DFT results

Task: estimate the r²SCAN result for the (0001) surface of hexagonal LaH3O3 [P63/m] (9.5 Å film).
Answer: CBM depth below vacuum 1.06 eV

Q: What does MEAM (force field) give for Co2Al3 [P-3m1]?
A: The atomic volume is 13.6 Å³/atom.

Task: estimate the HSE06+D3(BJ) result for a two-dimensional crystal of Sn$_2$Se$_3$ [No. 164] (1 layer thick).
Answer: calculated bandgap 0.00 eV

Task: estimate the r²SCAN result for the (100) surface of BiBO$_3$ [No. 14] (12.4 Å thick).
Answer: CBM depth below vacuum 1.85 eV

Task: estimate the HSE06 result for a neutral O interstitial defect in TiLi$_2$N$_2$ [No. 164] (supercell size: 45 atoms, reference: pure elements) (remark: doubtful: it includes the strain energy of another functional's geometry).
Answer: energy of formation 2.58 eV

Task: estimate the LDA result for the (11$\bar{2}$0) surface of V$_4$GeSiN$_2$ [No. 187] (5.9 Å thick).
Answer: work function Φ 4.51 eV

Q: What does HSE06 give for Zn$_3$BeSeTe$_3$ [No. 8]?
A: The shortest interatomic distance is 2.295 Å.

Q: What does HSE06+D3(BJ) give for a two-dimensional crystal of Pt$_3$V$_2$S$_3$Se$_7$ [No. 8] (1 layer thick)?
A: The calculated bandgap is 0.90 eV.